Computed values

ZnTe [F-43m], in tension along [110], other stresses relaxed by r2SCAN -> transverse strain ε⊥ orthogonal to [001] and the load under an applied tensile strain of 30% 1.0 %, transverse strain ε⊥ orthogonal to [001] and the load under an applied tensile strain of 32.5% 1.0 %
NbN [Fm-3m], in tension along [211], other stresses relaxed by r2SCAN (remark: in r2SCAN the structure is unstable, or nearly so, even before it's strained) -> transverse strain along [01-1] at 1% tensile strain -0.3 %, transverse strain along [01-1] at 2.5% tensile strain -0.7 %, transverse strain along [01-1] at 5% tensile strain -1.4 %, transverse strain along [01-1] at 7.5% tensile strain -2.0 %, transverse strain along [01-1] at 10% tensile strain -2.5 %, transverse strain along [01-1] at 12.5% tensile strain -2.9 %
Pd2Si [P-62m], Fe2P-type structure, in tension along [0001], other stresses relaxed by r2SCAN (remark: past the first instability in r2SCAN) -> transverse strain along [2-1-10] at 12.5% tensile strain -4.0 %, transverse strain along [2-1-10] at 15% tensile strain -4.6 %, transverse strain along [2-1-10] at 17.5% tensile strain -5.1 %, transverse strain along [2-1-10] at 20% tensile strain -5.6 %, transverse strain along [2-1-10] at 22.5% tensile strain -6.0 %, transverse strain along [2-1-10] at 25% tensile strain -6.4 %
TiAl3 [I4/mmm], D022 structure, in tension along [110], other stresses relaxed by r2SCAN (remark: run without spin, though a magnetic state lies lower at the highest stress) -> transverse strain ε⊥ orthogonal to [001] and the load under an applied tensile strain of 1% 0.0 %, transverse strain ε⊥ orthogonal to [001] and the load under an applied tensile strain of 2.5% 0.0 %, transverse strain ε⊥ orthogonal to [001] and the load under an applied tensile strain of 5% 0.0 %, transverse strain ε⊥ orthogonal to [001] and the load under an applied tensile strain of 7.5% -0.1 %, transverse strain ε⊥ orthogonal to [001] and the load under an applied tensile strain of 10% -0.1 %, transverse strain ε⊥ orthogonal to [001] and the load under an applied tensile strain of 12.5% -0.1 %
VC [Fm-3m], in tension along [100], other stresses relaxed by r2SCAN -> transverse strain along [010] at 1% tensile strain -0.2 %, transverse strain along [010] at 2.5% tensile strain -0.4 %
CdSe [F-43m], in tension along [110], other stresses relaxed by r2SCAN -> transverse strain along [001] at 1% tensile strain -0.8 %, transverse strain along [001] at 2.5% tensile strain -1.9 %, transverse strain along [001] at 5% tensile strain -4.1 %, transverse strain along [001] at 7.5% tensile strain -6.3 %, transverse strain along [001] at 10% tensile strain -8.8 %, transverse strain along [001] at 12.5% tensile strain -11.4 %
KTaO3 [Pm-3m], cubic perovskite structure, in tension along [111], other stresses relaxed by r2SCAN (remark: run without spin, though a magnetic state lies lower at the highest stress; past the first instability in r2SCAN) -> transverse strain along [1-10] at 30% tensile strain -5.7 %, transverse strain along [1-10] at 32.5% tensile strain -5.9 %, transverse strain along [1-10] at 35% tensile strain -6.0 %, transverse strain along [1-10] at 37.5% tensile strain -6.2 %, transverse strain along [1-10] at 40% tensile strain -6.3 %, transverse strain along [1-10] at 42.5% tensile strain -6.3 %
MgAl2O4 [Fd-3m], spinel structure, in tension along [111], other stresses relaxed by r2SCAN -> transverse strain ε⊥ orthogonal to [1-10] and the load under an applied tensile strain of 15% -1.6 %, transverse strain ε⊥ orthogonal to [1-10] and the load under an applied tensile strain of 17.5% -1.5 %, transverse strain ε⊥ orthogonal to [1-10] and the load under an applied tensile strain of 20% -1.3 %, transverse strain ε⊥ orthogonal to [1-10] and the load under an applied tensile strain of 22.5% -1.0 %, transverse strain ε⊥ orthogonal to [1-10] and the load under an applied tensile strain of 25% -0.8 %
GaSb [F-43m], under a constant hydrostatic pressure of 4 GPa, in tension along [111], other stresses relaxed, stress and strain counted from the hydrostatic state by r2SCAN -> transverse strain ε⊥ orthogonal to [1-10] and the load under an applied tensile strain of 15% -2.4 %, transverse strain ε⊥ orthogonal to [1-10] and the load under an applied tensile strain of 17.5% -2.6 %, transverse strain ε⊥ orthogonal to [1-10] and the load under an applied tensile strain of 20% -2.9 %, transverse strain ε⊥ orthogonal to [1-10] and the load under an applied tensile strain of 22.5% -3.1 %, transverse strain ε⊥ orthogonal to [1-10] and the load under an applied tensile strain of 25% -3.4 %
Al3Sc [Pm-3m], L12 structure, under a constant hydrostatic pressure of 8 GPa, in tension along [100], other stresses relaxed, stress and strain counted from the hydrostatic state by r2SCAN -> transverse strain ε⊥ orthogonal to [010] and the load under an applied tensile strain of 1% -0.2 %, transverse strain ε⊥ orthogonal to [010] and the load under an applied tensile strain of 2.5% -0.4 %, transverse strain ε⊥ orthogonal to [010] and the load under an applied tensile strain of 5% -0.8 %, transverse strain ε⊥ orthogonal to [010] and the load under an applied tensile strain of 7.5% -1.2 %, transverse strain ε⊥ orthogonal to [010] and the load under an applied tensile strain of 10% -1.6 %, transverse strain ε⊥ orthogonal to [010] and the load under an applied tensile strain of 12.5% -2.0 %
BaSnO3 [Pm-3m], cubic perovskite structure, in tension along [100], other stresses relaxed by r2SCAN (remark: past the first instability in r2SCAN) -> transverse strain ε⊥ orthogonal to [010] and the load under an applied tensile strain of 22.5% -3.6 %, transverse strain ε⊥ orthogonal to [010] and the load under an applied tensile strain of 25% -3.8 %, transverse strain ε⊥ orthogonal to [010] and the load under an applied tensile strain of 27.5% -4.0 %, transverse strain ε⊥ orthogonal to [010] and the load under an applied tensile strain of 30% -4.2 %
BAs [F-43m], under a constant hydrostatic pressure of 8 GPa, in tension along [100], other stresses relaxed, stress and strain counted from the hydrostatic state by r2SCAN -> transverse strain along [010] at 15% tensile strain -2.0 %, transverse strain along [010] at 17.5% tensile strain -2.1 %, transverse strain along [010] at 20% tensile strain -2.2 %, transverse strain along [010] at 22.5% tensile strain -2.3 %, transverse strain along [010] at 25% tensile strain -2.3 %, transverse strain along [010] at 27.5% tensile strain -2.4 %